First-principles data

At the r2SCAN meta-GGA level, Hf9V11Si10 (#75) shows a mass per unit volume of 8.70 g/cm3, a formation energy with respect to competing phases of 21 meV atom⁻¹ and an E_coh of 5.92 eV atom⁻¹. At the r²SCAN+rVV10 level, Ta4MoS10 (Cm) shows a formation energy from the elements of -1.2 eV atom⁻¹.